Simulation summary

(001) silicon with a SiO2 overlayer, Si dangling bond (backed by three Si, a model of the Pb1 centre) near the interface, in the silicon, 0.7 Å away from interface 2; r2SCAN meta-GGA (remark: one site in one model; shallow levels aren't counted); stable defect charge at EF − EV = 0, with EV that of Si: 0.00 e; stable charge state at the Si CBM: -1 e
HfO2 in the polar orthorhombic (Pca2₁) phase with anion-site N (6.25%) and compensating vacancies on 3.12% of the O sites, mechanically free, Hf32O58N4 cell, monodomain, long axis as 1, polarization as 3, sign of P taken from the fluorite reference; r2SCAN+rVV10 (remark: not checked against measurements); piezoelectric coefficient d33: -0.2 pm/V; piezoelectric coefficient d31: 0.0 pm/V; piezoelectric coefficient d32: -2.1 pm/V; piezoelectric coefficient d15: -0.7 pm/V; piezoelectric coefficient d24: 11.6 pm/V; clamped-film piezoelectric coefficient d33,f along c: -0.87 pm/V
Si(001) 2×1 surface without co-adsorbates, reaction H* + H* → H2(g) (recombinative desorption) at facing atoms of two dimer rows (Si-H and Si-H), surface supercell of 2.36 nm²; r2SCAN+rVV10 (remark: not checked against measurements; a bare dimer is flat rather than buckled in some state; a state with two lone dangling bonds may have a lower, spin-polarized form; includes a rearrangement after desorption; its electronic state is in doubt); desorption energy of the gas-phase product: -0.20 eV
reaction cyclo[CH(SiI3)CHCHCHCH]* → cyclo[CH(SiI2)CHCHCHCH]* + I* on Si-terminated NbSi2(10-12); r2SCAN+rVV10//rev-vdW-DF2 (remark: the same calculation in rev-vdW-DF2 missed its lab check; the surface itself rearranges; the barrier may be too low, as DFT didn't follow the whole path); ETS − EIS, with the adsorbed reactant as initial state: 0.75 eV; TS energy vs. gas-phase reactant: -0.98 eV